Calculations on trigonal W2V2Se3Te5 (P3m1, No. 156) (with the lattice vectors of W2Mo2Se3Te5) with DFT-LDA yield a DOS within ~0.4 eV of EF of 0.440 states/eV per atom, a spin polarisation in the vicinity of the Fermi level of -17.91 % and a maximum local spin moment of 0.672 μB.
With GGA-PBEsol, we obtain for monoclinic Cd4CuGaO6 (P2/m, No. 10) (at 3 GPa) a DOS within ~0.4 eV of EF of 0.165 states/eV per atom.
Calculations on monoclinic Hf3TiN4 (P2_1/m, No. 11) (biaxial ε∥ = -1.2%, (100) plane) with GGA-PBE yield a DOS within ~0.4 eV of EF of 0.320 states/eV per atom.
Calculations on Ag2V3S6Te (P-62m) with r²SCAN yield a DOS within ~0.4 eV of EF of 0.429 states/eV per atom.